Calculated properties

Calculations on vapor-phase GeH₂ insertion into a bond of MoOCl₄ producing MoO(GeH₂Cl)Cl₃ with collision theory for hard spheres 5 Å across (remark: not checked against measurements; no saddle was found, and the real rate may be far lower; one step's saddle wasn't found in DFT; may be far slower at low pressure) yield a log10 of the upper-bound bimolecular rate constant in cm³/(molecule·s) at 100 °C (high-pressure limit) of -9.5, a log10 of the upper-bound bimolecular rate constant in cm³/(molecule·s) at 200 °C (high-pressure limit) of -9.5, a log10 of the upper-bound bimolecular rate constant in cm³/(molecule·s) at 300 °C (high-pressure limit) of -9.4 and a log10 of the upper-bound bimolecular rate constant in cm³/(molecule·s) at 400 °C (high-pressure limit) of -9.4.
Calculations on the gas-phase ligand exchange Sc(N(CH₃)₂)3 + BH₃ → ScH(N(CH₃)₂)2 + BH₂N(CH₃)₂ with collision theory for hard spheres 5 Å across (remark: not checked against measurements; no saddle was found, and the real rate may be far lower; the pair may be trapped as a complex) yield a log10 of the upper-bound bimolecular rate constant in cm³/(molecule·s) at 100 °C (high-pressure limit) of -9.2, a log10 of the upper-bound bimolecular rate constant in cm³/(molecule·s) at 200 °C (high-pressure limit) of -9.2, a log10 of the upper-bound bimolecular rate constant in cm³/(molecule·s) at 300 °C (high-pressure limit) of -9.1 and a log10 of the upper-bound bimolecular rate constant in cm³/(molecule·s) at 400 °C (high-pressure limit) of -9.1.